## HZO (Pc), F incorporated on the O sublattice, polar orthorhombic phase, Hf and Zr in alternate (001) planes, charge +1, at a 3-fold site of O, C1 symmetry, atom: the defect's F, with 2 Hf, 1 Zr and 2 O as neighbours
HSE06 at r2SCAN's lattice results
largest wavenumber from the one-atom partial Hessian (rest of the lattice frozen): 426 cm-1